Calculated properties

With WC, we obtain for HgCs2Se (space group Fm-3m) a cell volume per atom of 38 Å³ per atom.